r²SCAN+rVV10 predicts that As$_2$S$_2$Te in P4/mbm has a mass density of 4.72 g cm⁻³, an energy above the lowest-energy combination of other phases of 111 meV atom⁻¹, an atomization energy per atom of 2.98 eV atom⁻¹ and an electronic density of states at the Fermi level N(E$_F$) of 0.25 per eV per atom. PBEsol+DMFT at 600 K with a fixed double counting, paramagnetic predicts that GaMn$_3$RuV$_3$ in R$\bar{3}$m (double counting: fixed, bands: pbesol, kelvin: 600) has a PM-state E$_{gap}$ (DMFT) of 0.0 eV, a DMFT quasiparticle mass enhancement m*/m$_b$ of 1.85, a DMFT Sommerfeld coefficient C$_{el}$/T per formula unit of 32.8 mJ/(mol K²), a max. long-lived local moment m$_z$ (DMFT, PM phase) of 0.75 Bohr magnetons and a largest instantaneous local magnetic moment along one axis from DMFT of 2.18 Bohr magnetons.